DFT results

AlN(0001), with NH2 on three in four of the top Al atoms and NH3 on the rest, reaction NH2* + butanal → N=C4H8* + H2O, 1.00 nm² cell / r²SCAN+rVV10 (remark: other bonds change too; the polar slab has an unscreened field) / C–N bond length of the newly formed bond in the product 1.26 Å / H–N bond length of the newly formed bond in the product 1.01 Å